Computed values

Dy3Mn2Si3 [Cmcm] by r2SCAN meta-GGA (remark: 4f moments left out) => maximum local magnetic moment 3.48 μ_B, net magnetization 0.00 T, spin polarization ratio at the Fermi energy (absolute value) 0.00 %, energy advantage of parallel spin alignment over the best alternative arrangement -57 meV per magnetic atom
Mn4OsIr2Ga [I4/mmm] by r2SCAN meta-GGA => shear modulus G 107 GPa, modulus of elasticity in tension 270 GPa
YNiNbO5 [Pbam] by r2SCAN+U => cell volume per atom 11.9 A^3/atom
K2PtAs2 [Cmcm] by G0W0@r2SCAN (with r2SCAN's spin-orbit coupling added) => computed direct QP gap (G₀W₀+SOC) 0.95 eV, computed Eg,dir − Eg (G0W0+SOC) 0.01 eV